DFT results

r²SCAN run on amorphous InGaZnO4, O atom (bonded to 1 In, 1 Ga and 2 Zn; 2.78 Å from the defect) at an O vacancy holding one H (charge -1; as H on metal; the missing O was bonded to 2 In and 2 Zn; nearest metals Zn at 1.6 Å, Zn at 2.2 Å, In at 2.3 Å, In at 2.6 Å and Zn at 3.1 Å) (remark: such values missed their lab check; a learned potential made the glass; it may ionize in a larger cell; metals trap two of the electrons, and in HSE06 such forms are almost never as stable as charge +1; includes a lasting rearrangement of the glass; the sign means little, as η is near 1) finished: nuclear quadrupole coupling constant C_Q of ¹⁷O = -2.71 MHz, asymmetry parameter η of the electric field gradient tensor = 0.91